DFT results

We ran PBE0@PBE on the (010) facet of ordered In₀.₂₅Ga₀.₇₅P (space group Cm, No. 8) (7.8 Å thick layer) and found that its ionisation energy is 6.1 eV.